formula	symmetry	case	method	remark	result
rhombohedral Ba2Zr7O16	R-3, no. 148	substitutional Ta impurity at the Zr site (6-fold site), 1-in-7 replacement	TPSS	doubtful: it includes the strain energy of another functional's geometry	energy of substitution 2.7 eV
trigonal ZrSnS4	P-3m1, no. 164	-	r2SCAN+rVV10	-	calculated width of the largest electronic gap close to EF 1.116 eV; calculated HOMO-LUMO energy gap ΔEHL 1.116 eV